{"compound": "pyrite-type PdN₂", "system": "Cu_{Pd}, sublattice concentration 1/16", "method": "optB86b-vdW", "remark": "doubtful: it includes the strain energy of another functional's geometry", "energy of substitution [eV]": 0.3}
{"compound": "Cs₂K₂ZnBiSb", "space_group": "R3m", "method": "LDA", "V/N [A^3/atom]": 43}
{"compound": "TiAl2", "space_group": "I41/amd", "system": "Pd substituting for Al (next to 8 Al and 4 Ti), 1 in 16", "method": "HLE17", "electronic density of states near the Fermi level (within about 0.4 eV) [states/eV per atom]": 0.517}
{"compound": "NiFe", "space_group": "I41/amd", "system": "(101) surface, 12.5 Å film", "method": "PBEsol", "magnetic moment [Bohr magnetons per atom]": 1.7}
{"compound": "TaNb₂W₂Mo", "space_group": "Cmmm", "system": "(100) face, 9.6 Å thick layer", "method": "optPBE-vdW", "calculated band gap [eV]": 0.0}
{"compound": "CaScHf2N4", "space_group": "Imma", "method": "PET-MAD-S 1.6 (machine-learned potential)", "B_0 [GPa]": 200}
{"compound": "Ba₄SbSe₂Br", "space_group": "I4/mmm", "method": "HSEsol", "calculated widest gap in the density of states around E_F [eV]": 0.933, "calculated E_gap (HOMO-LUMO) [eV]": 0.933}
{"compound": "BaAgAsTe₃", "space_group": "P2₁/m", "method": "r2SCAN", "remark": "doubtful: the gap is so narrow that the bands may be inverted", "CBM effective mass [m₀]": 0.20}
{"compound": "Si7Ge", "space_group": "Cm", "method": "r2SCAN", "V/N [A^3/atom]": 20}
{"compound": "Ca₂RhAl₃", "space_group": "P6₃/mmc", "system": "(101̄0) face, 9.6 Å thick layer", "method": "PBEsol", "γ_surf [J/m2]": 1.0}
{"compound": "Ag₄Al₅", "space_group": "I4/mmm", "system": "(100) face, 8.6 Å thick layer", "method": "HSE06", "work function φ [eV]": 4.2}
{"compound": "AgZn2GaSe4", "space_group": "Fmm2", "method": "r2SCAN", "V/N [A^3/atom]": 24}